{"compound": "Y5Ir2", "space_group": "C2/c", "method": "v2-sregTM", "calculated VBM–CBM gap [eV]": 0.00}
{"compound": "Ba2MgF6", "space_group": "P-3m1", "system": "(10-10) surface, 9.9 Å film", "method": "GW (G0W0@PBEsol)", "remark": "doubtful", "calculated VBM–CBM gap [eV]": 8.29}
{"compound": "Y4Hf2AsP5", "space_group": "C2/m, #12", "method": "DFT-r2SCAN", "calculated VBM–CBM gap [eV]": 0.00}
{"compound": "LaCo2(11-20) surface", "space_group": "P6/mmm, #191", "system": "t_film = 7.8 Å", "method": "AM05", "calculated VBM–CBM gap [eV]": 0.00}
{"compound": "Cu2HgGeTe3S", "space_group": "Cm, #8", "method": "DFT-HSE06", "calculated VBM–CBM gap [eV]": 0.39}
{"compound": "Ca4H6BrCl", "space_group": "C2/m, #12", "method": "sX-LDA", "calculated VBM–CBM gap [eV]": 2.13}
{"compound": "YScCu", "system": "(110) slab, thickness t ≈ 12 Å (ordered-cell indices), Ag substitution at the outermost Cu sites", "method": "DFT-r2SCAN", "calculated VBM–CBM gap [eV]": 0.00}
{"compound": "MgZrRhIn(1 1 0) surface", "space_group": "F-43m, #216", "system": "t_film = 9.3 Å", "method": "sX-LDA", "calculated VBM–CBM gap [eV]": 0.00}
{"compound": "Ca2GeTe3", "space_group": "Immm, #71", "method": "PBE0", "calculated VBM–CBM gap [eV]": 2.23}
{"compound": "Pt2AgZn2", "system": "(100) slab, with a thickness of about 7 Å, orientation given in the ordered crystal's own axes", "method": "MVS", "calculated VBM–CBM gap [eV]": 0.00}
{"compound": "Mg2ZrRh(1 1 0) surface", "space_group": "P4mm, #99", "system": "t_film = 4.6 Å", "method": "DFT-HSE06", "calculated VBM–CBM gap [eV]": 0.00}
{"compound": "SbBO3", "space_group": "P-1, #2", "system": "two-dimensional crystal, 4 layers thick", "method": "HSE03", "calculated VBM–CBM gap [eV]": 3.97}
{"compound": "CuZnAs", "space_group": "F-43m, #216", "method": "DFT-r2SCAN", "calculated VBM–CBM gap [eV]": 0.00}
{"compound": "ScIn4N5(1 0 0) surface", "space_group": "I4/m, #87", "system": "t_film = 10.9 Å", "method": "DFT-r2SCAN", "remark": "doubtful: the gap is so narrow that the bands may be crossed or inverted", "calculated VBM–CBM gap [eV]": 0.08}
{"compound": "Ag2Zn8Ga(1 0 0) surface", "space_group": "C2/m, #12", "system": "t_film = 6.7 Å", "method": "DFT-r2SCAN", "calculated VBM–CBM gap [eV]": 0.00}
{"compound": "MoNi2Zn(1 1 0) surface", "space_group": "P4/mmm, #123", "system": "t_film = 11.1 Å", "method": "DFT-HSE06", "calculated VBM–CBM gap [eV]": 0.00}